Calculated properties

formula & case & method & remark & result \\
\hline
4H-CSi & complex of a Si-on-C antisite and H in an interstitial position, cubic-like C lattice site (k), N↑ − N↓ = 1 at charge 0 and 0 at charge -1 (moments in μB), local-minimum but not lowest-energy structure at charge 0 & DD-r2SCAN & one charge is never the lowest (negative U) & mass-weighted atomic displacement between the relaxed 0 and -1 charge states 0.80 amu^½ Å; maximum displacement of any atom between the q = 0 and q = -1 geometries 0.09 Å \\
additional titanium atom in the amorphous In2O3 matrix & Fermi level at the middle of the band gap & DD-PBE0 on r2SCAN geometries & not checked against measurements; a learned potential made the glass; the cell was lower at charge +3, which isn't counted & lowest-energy charge state 4 e \\